* Mg2ScPd (Cmcm), Zn substituting for Mg, 1 in 12: optB88-vdW D(E) averaged from about 0.4 eV below to about 0.4 eV above E_F 0.654 states/eV per atom
* ZrTiCo2Ge2 (Cm): r2SCAN+rVV10 atomic volume 15 Å3/atom
* Na3Mn2SbO6 (C2/m): r2SCAN meta-GGA computed largest gap near E_F 1.238 eV, computed energy gap between occupied and unoccupied states 1.238 eV
* Cs2MoOBr5 (I4mm): PET-OMat-S+D3(BJ) (machine-learned potential) incompressibility 10 GPa
* Ti8Si2C3N (Cm): PET-OMAD-S (machine-learned potential) incompressibility 179 GPa
* Zr4V4RuNi3 (Amm2), neutral Ru-on-Zr antisite (next to 6 Ni, 1 Ru, 5 V and 4 Zr), 36-atom cell: r2SCAN+rVV10 D(E) averaged from about 0.4 eV below to about 0.4 eV above E_F 1.011 states/eV per atom
* TiMo3Se2Te6 (P3m1), neutral selenium monovacancy (next to 3 Ti), 36-atom cell, μ_i = μ_i(pure element): r2SCAN+rVV10 (remark: doubtful: a reported test of magnetic order or of stability may not show what is said of it) formation enthalpy 1.3 eV
* YSc2ZrSb2 (I4mm): HSE06 hybrid DFT D(E) averaged from about 0.4 eV below to about 0.4 eV above E_F 0.639 states/eV per atom
* In2GaAs2Sb (I-4m2), (100)-oriented surface, 10.7 Å thick: vdW-DF2 IP 4.8 eV
* In4PAs3 (Pmn2_1): GGA-PBEsol θ_D^el 247.8 K
* Ba2FeO2F2 (I4/mmm): GGA-PBEsol computed E_g 0.0 eV
* Fe4Ni3Pt (I4/mmm): EAM (force field) atomic volume 11 Å3/atom
* Ti2RhN (R-3m): HISS computed E_g 0.0 eV
* UIr3 (Pm-3m), (111) surface, 9.2 Å film: GGA-PBEsol D(E) averaged from about 0.2 eV below to about 0.2 eV above E_F 1.332 states/eV per atom
* Y2FeNiGe4 (Amm2), (010)-oriented surface, 4.1 Å thick: r2SCAN meta-GGA (remark: doubtful: the cells may differ in a second way, such as a distortion that only some of them made, so their differences needn't come from the stated change) E_surf 1.2 J/m^2
* FeIr2Rh (Pmm2), (110) surface, 8.7 Å film: HSE06 hybrid DFT (remark: not the ground state) total magnetic moment per atom 0.9 μB per atom